{"compound": "AcLaS4Tl2", "space_group": "P2/m", "method": "HSE12s", "hole effective mass (harmonic mean over directions) [m0]": 0.375, "Hill-averaged shear modulus G_H [GPa]": 21.63, "isotropic Young's modulus in the Voigt–Reuss–Hill (VRH) scheme [GPa]": 55.26, "highest zone-center phonon frequency of the computed cell [cm⁻¹]": 253.8, "polycrystalline Poisson's ratio ν (Hill average)": 0.277, "aggregate compressional wave velocity V_P [km s⁻¹]": 3.377}